Calculated properties

copper aluminum ditelluride [I4̄2d], (110) face, 4.2 Å thick film; PBEsol; conduction band minimum below the vacuum level: 3.7 eV